Relaxed structures from a DFT study of these cases:
- bis(ethylcyclopentadienyl)manganese adsorbed on methylated amorphous SiO2 (a model of SiOCH), with 2.8 Si-CH3 and 1.4 OH per nm²
- the reaction O-H* + Mn(EtCp)2 → O-Mn(EtCp)* + EtCpH (Mn(EtCp)2 = bis(ethylcyclopentadienyl)manganese) on methylated amorphous SiO2 (a model of SiOCH), with 2.8 Si-CH3 and 1.4 OH per nm²

They can include metastable forms and reference structures, such as a clean host or a free molecule. Learned potentials proposed many of the starting structures, and made any amorphous part.

A slab (C18H38MnO56Si29, net moment 5 μB), relaxed in r2SCAN+rVV10 with the first 34 atoms held:
142
Lattice="12.0481 0 0 -0.1842 12.0409 0 0 0 35" pbc="T T F"
H 6.495 8.504 6
H 1.397 2.37 6.221
H 5.891 4.253 6.189
H 11.44 11.547 6.236
O 0.269 11.59 6.618
O 0.771 2.226 6.933
O 8.161 3.645 7.092
H 10.634 4.226 7.212
Si 6.606 3.958 7.436
Si 6.571 8.685 7.449
Si 0.771 0.764 7.654
O 7.192 10.182 7.744
H 2.94 4.14 7.884
Si 9.444 3.98 8.027
O 5.941 2.668 8.148
O 7.549 7.546 8.092
O 5.076 8.57 8.086
O 2.237 0.405 8.21
O 6.488 5.182 8.481
O 9.145 0.083 8.704
O 11.695 0.874 8.784
O 9.067 5.368 8.81
O 3.884 10.753 8.875
O 9.703 2.679 8.951
Si 7.654 6.183 8.968
Si 7.948 10.878 9
Si 3.326 0.06 9.346
Si 10.2 1.178 9.301
Si 4.285 9.267 9.312
O 8.806 9.659 9.647
O 2.968 8.441 9.835
O 6.863 11.426 10.101
O 5.329 9.28 10.562
O 2.308 11.819 10.685
Si 3.011 4.297 9.331
O 3.006 5.892 9.469
O 4.474 1.164 9.664
Si 5.366 2.518 9.67
O 4.38 3.746 9.989
O 1.8 3.595 10.154
O 7.307 6.463 10.515
Si 2.848 7.023 10.581
O 6.539 2.644 10.805
O 10.33 1.089 10.903
Si 9.197 9.487 11.217
O 1.41 6.79 11.297
O 10.671 10.033 11.504
O 11.735 3.253 11.56
O 4.137 7.031 11.581
Si 1.306 3.31 11.673
O 9.021 7.971 11.717
Si 7.091 11.479 11.714
Si 10.474 2.323 11.941
O 9.05 3.156 11.883
Si 7.681 7.089 11.95
Si 4.978 8.394 11.916
O 7.939 0.859 12.033
Si 7.581 2.422 12.031
Si 1.997 0.288 12.127
O 8.163 10.353 12.1
O 1.979 1.922 12.214
O 0.307 11.834 12.33
O 6.416 7.961 12.515
O 1.705 4.569 12.646
Si 1.168 6.114 12.761
Si 11.436 10.607 12.805
O 5.863 11.311 12.755
O 4.01 9.24 12.89
O 8.007 5.961 13.031
O 2.728 11.585 13.237
O 0.29 9.358 13.296
O 10.767 1.799 13.427
O 11.713 6.112 13.372
O 7.053 2.759 13.529
H 9.24 3.905 13.699
O 1.944 7.166 13.745
O 10.435 11.24 13.926
Si 3.356 10.27 13.954
Si 1.141 8.468 14.353
Si 5.952 11.285 14.419
Si 10.295 0.701 14.524
O 9.194 4.276 14.591
Si 8.519 5.765 14.567
O 8.717 0.952 14.748
H 3.341 1.515 14.661
H 6.994 9.133 14.701
H 8.247 10.367 14.709
Si 7.377 1.87 14.898
O 2.279 9.484 14.889
O 6.182 0.766 14.966
Si 11.309 6.468 14.951
O 9.719 6.808 14.95
C 7.24 10.138 15.048
O 4.507 10.762 14.953
H 2.966 4.581 15.326
H 6.264 5.411 15.44
O 0.072 7.843 15.39
H 4.515 3.829 15.523
C 2.866 1.613 15.624
C 7.12 6.023 15.728
H 6.811 7.07 15.694
H 11.425 4.155 15.796
H 1.612 11.694 15.906
O 10.982 0.941 15.951
H 11.941 0.995 16.083
C 3.589 4.057 16.063
H 0.865 5.056 16.125
C 11.823 5.124 16.094
H 7.228 10.131 16.141
C 2.028 0.647 16.264
C 2.913 2.773 16.442
C 7.356 2.762 16.499
H 8.214 3.414 16.625
H 6.438 3.331 16.654
H 7.384 5.791 16.76
H 4.336 5.917 16.891
H 4.984 9.398 16.966
H 11.484 5.337 17.111
C 3.869 4.992 17.232
H 7.397 1.988 17.269
Mn 4.002 0.735 17.389
C 1.58 1.219 17.487
C 2.12 2.519 17.587
H 2.945 5.263 17.748
H 6.577 11.704 17.761
H 4.53 4.524 17.967
C 4.704 9.41 18.023
H 3.695 8.992 18.076
H 0.971 0.724 18.229
C 5.671 11.817 18.341
H 1.974 3.192 18.419
H 5.657 7.497 18.439
C 4.679 10.816 18.541
H 6.692 8.9 18.741
C 5.669 8.523 18.814
C 5.496 0.924 19.111
H 6.07 1.835 19.206
C 3.711 11.36 19.421
H 2.813 10.853 19.744
C 4.282 0.631 19.777
H 5.4 8.504 19.872
H 3.736 1.305 20.42

A slab (C18H38MnO56Si29, net moment 1 μB), relaxed in r2SCAN+rVV10 with the first 34 atoms held:
142
Lattice="12.0481 0 0 -0.1842 12.0409 0 0 0 35" pbc="T T F"
H 6.495 8.504 6
H 1.397 2.37 6.221
H 5.891 4.253 6.189
H 11.44 11.547 6.236
O 0.269 11.59 6.618
O 0.771 2.226 6.933
O 8.161 3.645 7.092
H 10.634 4.226 7.212
Si 6.606 3.958 7.436
Si 6.571 8.685 7.449
Si 0.771 0.764 7.654
O 7.192 10.182 7.744
H 2.94 4.14 7.884
Si 9.444 3.98 8.027
O 5.941 2.668 8.148
O 7.549 7.546 8.092
O 5.076 8.57 8.086
O 2.237 0.405 8.21
O 6.488 5.182 8.481
O 9.145 0.083 8.704
O 11.695 0.874 8.784
O 9.067 5.368 8.81
O 3.884 10.753 8.875
O 9.703 2.679 8.951
Si 7.654 6.183 8.968
Si 7.948 10.878 9
Si 3.326 0.06 9.346
Si 10.2 1.178 9.301
Si 4.285 9.267 9.312
O 8.806 9.659 9.647
O 2.968 8.441 9.835
O 6.863 11.426 10.101
O 5.329 9.28 10.562
O 2.308 11.819 10.685
Si 3.016 4.301 9.331
O 3.016 5.895 9.472
O 4.474 1.163 9.663
Si 5.367 2.515 9.671
O 4.383 3.744 9.991
O 1.8 3.604 10.15
O 7.303 6.465 10.515
Si 2.851 7.025 10.584
O 6.534 2.63 10.814
O 10.326 1.086 10.903
Si 9.205 9.477 11.21
O 1.411 6.793 11.296
O 11.723 3.265 11.538
O 10.691 10.01 11.463
O 4.135 7.037 11.589
Si 1.294 3.319 11.664
O 9.018 7.965 11.719
Si 7.098 11.467 11.715
Si 10.47 2.331 11.927
O 9.043 3.154 11.875
Si 4.971 8.405 11.921
Si 7.579 2.412 12.039
Si 7.672 7.091 11.951
Si 2.001 0.294 12.13
O 7.938 0.848 12.056
O 8.184 10.353 12.094
O 1.96 1.929 12.207
O 0.313 11.827 12.324
O 6.411 7.969 12.518
O 1.679 4.573 12.648
Si 1.156 6.124 12.759
Si 11.443 10.588 12.769
O 5.873 11.274 12.752
O 3.985 9.257 12.874
O 7.994 5.959 13.031
O 0.295 9.346 13.269
O 2.735 11.622 13.259
O 10.777 1.807 13.412
O 11.692 6.138 13.352
O 7.078 2.753 13.545
H 9.222 3.899 13.704
O 1.934 7.164 13.754
O 10.396 11.211 13.855
Si 3.353 10.287 13.958
H 3.824 2.653 14.117
Si 1.138 8.478 14.35
Si 5.968 11.251 14.418
Si 10.334 0.664 14.474
O 9.195 4.277 14.593
Si 8.502 5.761 14.568
H 7.025 9.102 14.747
H 8.265 10.349 14.723
O 8.792 0.993 14.811
O 6.243 0.73 14.95
Si 7.406 1.859 14.91
Si 11.292 6.491 14.934
O 2.268 9.501 14.882
H 1.49 2.468 15.037
O 9.699 6.809 14.953
O 4.523 10.741 14.952
C 3.575 2.987 15.125
H 3.395 4.064 15.081
C 7.26 10.119 15.065
H 6.252 5.366 15.441
O 0.052 7.864 15.378
H 2.516 1.159 15.567
C 2.363 2.239 15.664
H 11.439 4.173 15.711
C 7.095 5.999 15.724
H 6.764 7.039 15.679
O 11.272 0.711 15.786
H 4.441 2.808 15.765
C 11.837 5.131 16.044
H 0.879 5.072 16.051
H 7.243 10.149 16.158
H 11.367 1.523 16.292
C 7.352 2.744 16.514
H 6.437 3.319 16.652
H 8.21 3.395 16.661
H 7.365 5.784 16.758
C 2.031 2.558 17.09
H 11.522 5.3 17.076
H 2.794 11.037 17.081
H 5.161 0.758 17.225
H 7.37 1.967 17.283
H 3.15 4.44 17.485
H 0.765 0.816 17.694
H 3.428 8.711 17.67
H 4.852 9.754 17.687
C 2.474 3.675 17.84
C 1.214 1.764 17.955
C 3.002 10.793 18.126
C 4.8 0.8 18.244
C 3.898 9.555 18.179
H 2.037 10.572 18.593
Mn 3.081 1.863 18.827
C 3.62 11.976 18.801
H 5.888 2.551 19.107
C 5.192 1.735 19.238
C 1.147 2.41 19.234
C 1.939 3.596 19.153
H 4.105 9.266 19.212
H 2.106 4.309 19.946
H 0.581 2.074 20.09
C 3.599 0.36 20.157
C 4.455 1.468 20.413
H 2.733 11.948 20.863
H 4.509 2.034 21.332

A slab (C18H38MnO56Si29, net moment 5 μB), relaxed in r2SCAN+rVV10 with the first 34 atoms held:
142
Lattice="12.0481 0 0 -0.1842 12.0409 0 0 0 35" pbc="T T F"
H 6.495 8.504 6
H 1.397 2.37 6.221
H 5.891 4.253 6.189
H 11.44 11.547 6.236
O 0.269 11.59 6.618
O 0.771 2.226 6.933
O 8.161 3.645 7.092
H 10.634 4.226 7.212
Si 6.606 3.958 7.436
Si 6.571 8.685 7.449
Si 0.771 0.764 7.654
O 7.192 10.182 7.744
H 2.94 4.14 7.884
Si 9.444 3.98 8.027
O 5.941 2.668 8.148
O 7.549 7.546 8.092
O 5.076 8.57 8.086
O 2.237 0.405 8.21
O 6.488 5.182 8.481
O 9.145 0.083 8.704
O 11.695 0.874 8.784
O 9.067 5.368 8.81
O 3.884 10.753 8.875
O 9.703 2.679 8.951
Si 7.654 6.183 8.968
Si 7.948 10.878 9
Si 3.326 0.06 9.346
Si 10.2 1.178 9.301
Si 4.285 9.267 9.312
O 8.806 9.659 9.647
O 2.968 8.441 9.835
O 6.863 11.426 10.101
O 5.329 9.28 10.562
O 2.308 11.819 10.685
Si 3.018 4.303 9.331
O 3.01 5.896 9.474
O 4.471 1.165 9.663
Si 5.368 2.515 9.672
O 4.387 3.748 9.989
O 1.805 3.603 10.15
O 7.307 6.464 10.516
Si 2.847 7.026 10.588
O 6.532 2.623 10.819
O 10.334 1.095 10.903
Si 9.204 9.478 11.211
O 1.409 6.789 11.306
O 11.731 3.279 11.54
O 10.686 10.024 11.468
O 4.134 7.036 11.588
Si 1.304 3.324 11.666
O 9.021 7.966 11.718
Si 7.097 11.468 11.716
Si 10.47 2.351 11.915
O 9.04 3.163 11.862
Si 4.97 8.405 11.921
Si 7.583 2.409 12.041
Si 7.674 7.091 11.952
Si 2.007 0.297 12.129
O 7.949 0.846 12.057
O 8.182 10.352 12.094
O 1.964 1.931 12.207
O 0.317 11.835 12.34
O 6.411 7.969 12.514
O 1.699 4.573 12.652
O 5.871 11.276 12.749
Si 1.168 6.121 12.774
Si 11.44 10.598 12.773
O 3.983 9.256 12.872
O 7.993 5.962 13.036
O 0.28 9.352 13.28
O 2.744 11.623 13.253
O 10.769 1.831 13.406
O 11.716 6.106 13.395
O 7.096 2.747 13.551
H 9.214 3.914 13.735
O 1.941 7.179 13.752
O 10.391 11.232 13.86
Si 3.359 10.289 13.958
Si 1.142 8.487 14.352
Si 5.974 11.241 14.418
Si 10.325 0.69 14.46
H 3.633 3.305 14.63
O 9.186 4.299 14.621
Si 8.5 5.787 14.578
H 7.054 9.097 14.671
H 8.274 10.36 14.721
O 8.799 0.992 14.847
O 6.252 0.718 14.946
H 2.139 1.348 14.908
Si 7.4 1.858 14.926
O 9.703 6.84 14.933
O 2.265 9.516 14.88
Si 11.29 6.503 14.958
C 7.268 10.101 15.041
O 4.529 10.731 14.952
H 1.319 2.833 15.373
O 0.064 7.871 15.383
H 6.238 5.459 15.456
C 3.447 2.888 15.623
C 2.115 2.133 15.668
C 7.107 6.053 15.742
H 6.818 7.106 15.721
O 11.293 0.861 15.771
H 11.917 1.6 15.761
H 4.261 2.206 15.87
H 11.317 4.239 15.921
H 7.243 10.08 16.133
H 0.815 5.084 16.173
C 11.777 5.198 16.158
H 10.265 9.758 16.162
H 3.452 3.702 16.352
C 7.289 2.764 16.512
H 6.397 3.388 16.56
H 8.165 3.374 16.713
H 7.378 5.81 16.769
H 2.791 11.654 16.909
C 1.832 1.526 17.01
H 11.467 5.491 17.165
C 10.363 10.082 17.188
H 7.199 2.01 17.298
H 8.816 11.684 17.394
C 2.333 0.281 17.468
Mn 11.809 11.833 17.684
C 9.589 11.076 17.844
H 0.546 3.037 18.02
H -0.094 8.73 17.96
C 1.072 2.093 18.06
C 11.241 9.517 18.155
C 1.914 0.099 18.813
C 1.117 1.217 19.174
C 10 11.122 19.199
C 11.01 10.148 19.401
H 1.999 11.316 19.457
H 1.468 8.968 19.889
H 9.604 11.782 19.958
H 0.656 1.385 20.136
H 0.214 7.811 20.328
C 0.688 8.75 20.622
C 11.715 9.877 20.696
H 0.161 10.792 21.046
H 10.97 9.639 21.463
H 1.17 8.595 21.588

A slab (C18H38MnO56Si29, net moment 1 μB), relaxed in r2SCAN+rVV10 with the first 34 atoms held:
142
Lattice="12.0481 0 0 -0.1842 12.0409 0 0 0 35" pbc="T T F"
H 6.495 8.504 6
H 1.397 2.37 6.221
H 5.891 4.253 6.189
H 11.44 11.547 6.236
O 0.269 11.59 6.618
O 0.771 2.226 6.933
O 8.161 3.645 7.092
H 10.634 4.226 7.212
Si 6.606 3.958 7.436
Si 6.571 8.685 7.449
Si 0.771 0.764 7.654
O 7.192 10.182 7.744
H 2.94 4.14 7.884
Si 9.444 3.98 8.027
O 5.941 2.668 8.148
O 7.549 7.546 8.092
O 5.076 8.57 8.086
O 2.237 0.405 8.21
O 6.488 5.182 8.481
O 9.145 0.083 8.704
O 11.695 0.874 8.784
O 9.067 5.368 8.81
O 3.884 10.753 8.875
O 9.703 2.679 8.951
Si 7.654 6.183 8.968
Si 7.948 10.878 9
Si 3.326 0.06 9.346
Si 10.2 1.178 9.301
Si 4.285 9.267 9.312
O 8.806 9.659 9.647
O 2.968 8.441 9.835
O 6.863 11.426 10.101
O 5.329 9.28 10.562
O 2.308 11.819 10.685
Si 3.021 4.3 9.33
O 3.016 5.894 9.471
O 4.473 1.164 9.661
Si 5.369 2.513 9.673
O 4.39 3.747 9.99
O 1.808 3.6 10.148
O 7.306 6.457 10.518
Si 2.846 7.025 10.582
O 6.529 2.614 10.827
O 10.326 1.089 10.901
Si 9.198 9.476 11.213
O 1.403 6.795 11.289
O 11.723 3.276 11.518
O 10.675 10.022 11.479
O 4.128 7.037 11.59
Si 1.294 3.321 11.661
O 9.016 7.962 11.719
Si 7.094 11.468 11.714
Si 10.466 2.347 11.908
O 9.035 3.162 11.857
Si 4.966 8.403 11.92
Si 7.585 2.403 12.045
Si 7.673 7.085 11.954
Si 1.998 0.297 12.129
O 7.952 0.84 12.066
O 8.165 10.34 12.096
O 1.954 1.931 12.209
O 0.308 11.83 12.322
O 6.405 7.958 12.515
O 1.679 4.578 12.642
O 5.86 11.288 12.743
Si 1.154 6.125 12.753
Si 11.431 10.604 12.781
O 3.985 9.257 12.877
O 8 5.961 13.043
O 0.273 9.357 13.288
O 2.728 11.62 13.258
O 10.764 1.835 13.393
O 11.695 6.134 13.36
O 7.105 2.732 13.562
O 1.93 7.175 13.74
H 9.234 3.887 13.759
O 10.395 11.244 13.87
Si 3.348 10.29 13.959
Si 1.134 8.481 14.348
Si 5.964 11.237 14.408
Si 10.371 0.715 14.486
O 9.177 4.28 14.64
Si 8.505 5.772 14.583
H 7.027 9.078 14.598
H 8.256 10.327 14.71
O 8.83 1.003 14.885
Si 7.423 1.845 14.934
Si 11.302 6.485 14.942
O 2.261 9.504 14.884
O 6.279 0.7 14.966
O 9.71 6.812 14.961
C 7.243 10.065 15.007
O 4.52 10.738 14.951
O 0.062 7.858 15.387
H 6.244 5.436 15.46
O 11.392 0.943 15.708
H 11.493 4.156 15.702
C 7.106 6.042 15.741
H 6.806 7.092 15.704
H 0.887 5.106 16.107
C 11.843 5.125 16.057
H 7.189 10.003 16.096
C 7.27 2.752 16.522
H 11.174 0.65 16.611
H 6.327 3.295 16.585
H 8.091 3.437 16.708
H 9.273 10.998 16.673
H 7.376 5.813 16.773
H -0.156 10.526 17.023
H 0.93 2.302 17.056
H 11.471 5.278 17.073
H 7.265 1.991 17.308
H 3.101 1.177 17.539
H 10.427 2.61 17.54
C 9.755 10.749 17.607
H 1.767 0.035 17.712
C 11.138 10.507 17.797
C 2.212 0.941 18.127
C 1.216 2.096 18.089
H 7.219 11.492 18.337
C 10.7 2.204 18.504
H 1.703 3.006 18.463
H 7.135 9.807 18.798
C -0.024 1.88 18.902
C 9.087 10.628 18.85
Mn 10.752 0.111 19.042
H 2.532 0.719 19.147
C 7.609 10.763 19.055
C 11.352 10.24 19.177
C 9.809 1.901 19.568
H 8.741 2.057 19.56
H 0.248 9.995 19.639
C 10.079 10.313 19.832
C 11.953 1.349 20.22
C 7.2 11.153 20.469
H 6.117 11.258 20.544
C 10.586 1.372 20.645
H 7.842 0.059 20.761
H 0.743 1.009 20.809
H 9.899 10.14 20.883
H 7.509 10.397 21.193
H 10.217 1.067 21.613

A slab (C18H38MnO56Si29, net moment 5 μB), relaxed in r2SCAN+rVV10 with the first 34 atoms held:
142
Lattice="12.0481 0 0 -0.1842 12.0409 0 0 0 35" pbc="T T F"
H 6.495 8.504 6
H 1.397 2.37 6.221
H 5.891 4.253 6.189
H 11.44 11.547 6.236
O 0.269 11.59 6.618
O 0.771 2.226 6.933
O 8.161 3.645 7.092
H 10.634 4.226 7.212
Si 6.606 3.958 7.436
Si 6.571 8.685 7.449
Si 0.771 0.764 7.654
O 7.192 10.182 7.744
H 2.94 4.14 7.884
Si 9.444 3.98 8.027
O 5.941 2.668 8.148
O 7.549 7.546 8.092
O 5.076 8.57 8.086
O 2.237 0.405 8.21
O 6.488 5.182 8.481
O 9.145 0.083 8.704
O 11.695 0.874 8.784
O 9.067 5.368 8.81
O 3.884 10.753 8.875
O 9.703 2.679 8.951
Si 7.654 6.183 8.968
Si 7.948 10.878 9
Si 3.326 0.06 9.346
Si 10.2 1.178 9.301
Si 4.285 9.267 9.312
O 8.806 9.659 9.647
O 2.968 8.441 9.835
O 6.863 11.426 10.101
O 5.329 9.28 10.562
O 2.308 11.819 10.685
Si 3.006 4.298 9.33
O 3.006 5.893 9.466
O 4.474 1.164 9.665
Si 5.364 2.52 9.668
O 4.374 3.745 9.989
O 1.792 3.6 10.152
O 7.31 6.468 10.517
Si 2.851 7.022 10.58
O 6.538 2.657 10.798
O 10.324 1.084 10.904
Si 9.203 9.49 11.215
O 1.413 6.788 11.296
O 10.68 10.033 11.493
O 11.73 3.245 11.564
O 4.141 7.029 11.578
Si 1.301 3.309 11.671
O 9.02 7.977 11.723
Si 7.09 11.477 11.713
Si 10.47 2.314 11.947
O 9.049 3.153 11.887
Si 4.975 8.396 11.915
O 7.917 0.865 12.03
Si 7.573 2.429 12.029
Si 7.679 7.096 11.953
Si 2.006 0.291 12.131
O 8.18 10.367 12.097
O 1.98 1.925 12.212
O 0.318 11.831 12.336
O 6.414 7.97 12.519
O 1.696 4.566 12.649
Si 1.165 6.113 12.758
Si 11.443 10.602 12.798
O 5.864 11.28 12.75
O 3.984 9.242 12.868
O 8.003 5.967 13.035
O 0.293 9.349 13.283
O 2.736 11.605 13.258
O 10.764 1.785 13.43
O 11.705 6.12 13.36
O 7.043 2.776 13.523
H 9.223 3.895 13.704
O 1.941 7.16 13.748
O 10.44 11.225 13.924
Si 3.359 10.27 13.951
Si 1.14 8.466 14.348
Si 5.952 11.281 14.415
Si 10.274 0.681 14.519
O 9.187 4.272 14.594
Si 8.509 5.759 14.572
H 8.245 10.343 14.628
O 8.695 0.946 14.708
O 6.155 0.773 14.927
Si 7.358 1.866 14.881
Si 11.305 6.469 14.94
H 6.978 9.153 14.912
O 2.274 9.486 14.882
H 3.07 1.479 15.031
H 1.793 2.677 14.989
O 9.715 6.797 14.962
O 4.522 10.722 14.952
H 4.03 3.755 15.103
C 7.271 10.191 15.083
H 6.246 5.419 15.447
O 0.066 7.845 15.384
C 2.57 2.242 15.632
C 7.111 6.018 15.734
H 6.813 7.069 15.711
H 11.435 4.151 15.783
O 10.931 0.929 15.956
C 3.576 3.328 16
H 0.894 5.052 16.042
C 11.85 5.118 16.064
H 11.823 0.64 16.209
H 7.361 10.349 16.161
H 1.792 11.468 16.247
C 7.378 2.732 16.496
H 4.372 2.908 16.621
H 6.542 3.417 16.626
H 3.11 4.141 16.561
H 8.31 3.266 16.656
C 1.92 1.582 16.809
H 7.381 5.777 16.763
C 1.653 0.193 16.937
H 11.557 5.334 17.094
H 7.294 1.948 17.254
H 3.329 9.878 17.265
H 5.276 12.037 17.28
H 5.714 9.147 17.385
H 4.608 7.778 17.524
C 1.408 2.216 17.974
C 4.949 8.692 18.017
H 1.385 3.281 18.159
C 3.786 9.661 18.233
C 0.79 12.008 18.163
C 4.939 11.997 18.306
H 0.465 11.05 18.541
C 0.815 1.215 18.806
H 3.016 9.178 18.842
Mn 3.074 0.959 18.871
C 4.202 10.936 18.898
H 5.418 8.419 18.965
H 5.851 1.9 19.148
C 5.304 0.978 19.28
H 0.29 1.394 19.733
C 3.926 11.309 20.236
C 4.668 0.551 20.479
H 3.37 10.714 20.947
H 4.653 1.088 21.416

A slab (C18H38MnO56Si29, net moment 1 μB), relaxed in r2SCAN+rVV10 with the first 34 atoms held:
142
Lattice="12.0481 0 0 -0.1842 12.0409 0 0 0 35" pbc="T T F"
H 6.495 8.504 6
H 1.397 2.37 6.221
H 5.891 4.253 6.189
H 11.44 11.547 6.236
O 0.269 11.59 6.618
O 0.771 2.226 6.933
O 8.161 3.645 7.092
H 10.634 4.226 7.212
Si 6.606 3.958 7.436
Si 6.571 8.685 7.449
Si 0.771 0.764 7.654
O 7.192 10.182 7.744
H 2.94 4.14 7.884
Si 9.444 3.98 8.027
O 5.941 2.668 8.148
O 7.549 7.546 8.092
O 5.076 8.57 8.086
O 2.237 0.405 8.21
O 6.488 5.182 8.481
O 9.145 0.083 8.704
O 11.695 0.874 8.784
O 9.067 5.368 8.81
O 3.884 10.753 8.875
O 9.703 2.679 8.951
Si 7.654 6.183 8.968
Si 7.948 10.878 9
Si 3.326 0.06 9.346
Si 10.2 1.178 9.301
Si 4.285 9.267 9.312
O 8.806 9.659 9.647
O 2.968 8.441 9.835
O 6.863 11.426 10.101
O 5.329 9.28 10.562
O 2.308 11.819 10.685
Si 3.01 4.297 9.332
O 3 5.892 9.471
O 4.473 1.165 9.665
Si 5.366 2.519 9.669
O 4.381 3.748 9.988
O 1.803 3.594 10.158
O 7.302 6.471 10.512
Si 2.849 7.024 10.583
O 6.54 2.647 10.803
O 10.325 1.083 10.903
Si 9.204 9.486 11.214
O 1.412 6.794 11.304
O 10.683 10.028 11.486
O 11.735 3.247 11.555
O 4.14 7.03 11.579
Si 1.305 3.309 11.676
O 9.019 7.972 11.719
Si 7.092 11.471 11.714
Si 10.475 2.317 11.939
O 9.051 3.15 11.883
Si 7.675 7.096 11.947
Si 4.972 8.398 11.917
O 7.923 0.857 12.04
Si 7.578 2.422 12.031
Si 2.009 0.29 12.133
O 8.182 10.361 12.098
O 1.981 1.925 12.224
O 0.319 11.832 12.331
O 6.412 7.969 12.518
O 1.692 4.57 12.652
Si 1.161 6.116 12.764
Si 11.446 10.6 12.789
O 5.867 11.271 12.751
O 3.982 9.238 12.876
O 7.997 5.957 13.018
O 0.299 9.349 13.273
O 2.74 11.601 13.254
O 10.775 1.791 13.422
O 11.701 6.122 13.366
O 7.059 2.766 13.53
H 9.239 3.9 13.692
O 1.937 7.158 13.761
O 10.437 11.226 13.908
Si 3.355 10.269 13.96
Si 1.136 8.471 14.35
Si 5.958 11.259 14.418
Si 10.298 0.684 14.509
O 9.212 4.286 14.579
Si 8.509 5.761 14.553
O 8.727 0.951 14.743
H 8.262 10.364 14.722
H 7.017 9.122 14.773
O 6.189 0.749 14.932
Si 7.376 1.856 14.887
Si 11.286 6.487 14.939
O 9.695 6.82 14.94
O 2.268 9.49 14.891
O 4.524 10.719 14.955
C 7.259 10.143 15.075
H 3.51 1.137 15.223
H 2.826 4.359 15.283
H 6.268 5.337 15.42
O 0.049 7.861 15.379
H 4.351 3.59 15.612
H 6.743 7.022 15.639
C 7.095 5.99 15.702
H 11.461 4.168 15.767
O 10.993 0.91 15.936
C 2.827 1.396 16.018
H 11.949 0.884 16.081
C 3.418 3.908 16.089
C 11.801 5.151 16.091
H 0.842 5.137 16.168
H 7.251 10.186 16.167
C 7.352 2.749 16.487
H 1.656 11.481 16.523
C 2.696 2.691 16.577
H 8.175 3.45 16.585
C 1.96 0.496 16.717
H 6.405 3.263 16.658
H 4.209 5.819 16.74
H 7.357 5.791 16.742
H 11.407 5.337 17.093
C 3.697 4.953 17.162
H 7.46 1.988 17.262
H 5.937 0.31 17.516
C 1.764 2.607 17.644
H 2.772 5.311 17.62
C 1.298 1.26 17.746
H 4.318 4.536 17.958
Mn 3.306 1.222 18.076
C 5.258 0.483 18.337
H 1.465 3.423 18.285
H 0.551 0.893 18.434
H 3.928 10.603 18.447
C 4.09 11.606 18.812
H 5.73 2.576 18.959
C 5.147 1.676 19.096
C 3.557 0.215 19.868
C 4.101 1.523 20.039
H 2.563 11.834 20.445
H 3.82 3.542 20.64
C 3.66 2.538 21.044
H 2.585 2.436 21.217
H 5.485 2.511 22.221
C 4.41 2.39 22.37
H 4.244 1.401 22.801
H 4.08 3.137 23.094

A slab (C4H20O56Si29), relaxed in r2SCAN+rVV10 with the first 34 atoms held:
109
Lattice="12.0481 0 0 -0.1842 12.0409 0 0 0 35" pbc="T T F"
H 6.495 8.504 6
H 1.397 2.37 6.221
H 5.891 4.253 6.189
H 11.44 11.547 6.236
O 0.269 11.59 6.618
O 0.771 2.226 6.933
O 8.161 3.645 7.092
H 10.634 4.226 7.212
Si 6.606 3.958 7.436
Si 6.571 8.685 7.449
Si 0.771 0.764 7.654
O 7.192 10.182 7.744
H 2.94 4.14 7.884
Si 9.444 3.98 8.027
O 5.941 2.668 8.148
O 7.549 7.546 8.092
O 5.076 8.57 8.086
O 2.237 0.405 8.21
O 6.488 5.182 8.481
O 9.145 0.083 8.704
O 11.695 0.874 8.784
O 9.067 5.368 8.81
O 3.884 10.753 8.875
O 9.703 2.679 8.951
Si 7.654 6.183 8.968
Si 7.948 10.878 9
Si 3.326 0.06 9.346
Si 10.2 1.178 9.301
Si 4.285 9.267 9.312
O 8.806 9.659 9.647
O 2.968 8.441 9.835
O 6.863 11.426 10.101
O 5.329 9.28 10.562
O 2.308 11.819 10.685
Si 3.015 4.298 9.331
O 3.014 5.893 9.467
O 4.473 1.163 9.661
Si 5.366 2.514 9.669
O 4.383 3.744 9.99
O 1.802 3.6 10.151
O 7.307 6.462 10.517
Si 2.851 7.023 10.58
O 6.536 2.624 10.808
O 10.324 1.088 10.904
Si 9.204 9.481 11.212
O 1.408 6.792 11.287
O 11.726 3.261 11.542
O 10.683 10.026 11.477
O 4.136 7.032 11.582
Si 1.299 3.315 11.667
O 9.02 7.967 11.719
Si 7.093 11.465 11.714
Si 10.466 2.335 11.926
O 9.038 3.156 11.868
Si 4.969 8.402 11.919
Si 7.577 2.411 12.035
Si 7.675 7.092 11.952
Si 2.006 0.293 12.134
O 7.933 0.846 12.068
O 8.179 10.352 12.095
O 1.965 1.928 12.213
O 0.316 11.83 12.336
O 6.409 7.964 12.517
O 1.684 4.575 12.644
O 5.863 11.262 12.741
Si 1.157 6.123 12.751
Si 11.434 10.603 12.785
O 3.976 9.248 12.869
O 8.005 5.963 13.035
O 0.268 9.351 13.293
O 2.74 11.616 13.259
O 10.755 1.82 13.417
O 11.695 6.129 13.351
O 7.072 2.762 13.537
H 9.198 3.882 13.748
O 1.929 7.171 13.741
O 10.393 11.237 13.874
Si 3.354 10.28 13.959
Si 1.135 8.478 14.352
Si 5.965 11.243 14.407
Si 10.318 0.688 14.492
O 9.164 4.276 14.63
Si 8.499 5.772 14.577
H 7.067 9.115 14.698
H 8.28 10.386 14.724
O 6.228 0.725 14.922
O 8.782 1.033 14.851
Si 7.372 1.869 14.907
Si 11.303 6.481 14.931
O 2.265 9.497 14.881
O 4.533 10.711 14.949
O 9.711 6.802 14.961
C 7.275 10.128 15.046
H 6.227 5.469 15.434
O 0.064 7.845 15.387
H 11.423 4.163 15.704
C 7.097 6.058 15.726
H 6.815 7.112 15.691
O 11.26 0.755 15.806
H 0.881 5.041 16.04
C 11.839 5.112 16.04
H 7.242 10.13 16.138
H 11.225 1.548 16.343
C 7.208 2.776 16.492
H 6.283 3.352 16.525
H 8.045 3.436 16.7
H 7.351 5.819 16.759
H 11.519 5.295 17.068
H 7.15 2.021 17.28
